crystal; space group; functional; interband ε_2 at 0.5 eV; interband ε_2 at 0.75 eV; interband ε_2 at 1 eV; interband ε_2 at 1.25 eV; interband ε_2 at 1.5 eV; interband ε_2 at 2 eV
Mg5Pd4Zn4; I4/m; r2SCAN; 121; 61; 40; 24; 18; 9.8
Sc-Ru-Cu compound Sc₃Ru₂Cu; Cmmm, #65; r2SCAN; 77; 60; 32; 20; 16; 15
Sc-Hf-Pd compound ScHfPd₂; P4/mmm, #123; r2SCAN; 48; 22; 14; 13; 9.0; 6.1
Co-Mo-Al compound Co₂MoAl; P4/mmm, #123; r2SCAN; 28; 32; 38; 38; 30; 25